one adsorbed Al atom at a B-type step (triangular microfacet) of Al(111) with an alternating Al–Bi step edge | r²SCAN+rVV10 (remark: this method missed its lab check on barriers; it may sink or react before it hops; the added element's arrangement is assumed) | activation energy for adatom hopping on the upper terrace: 0.145 eV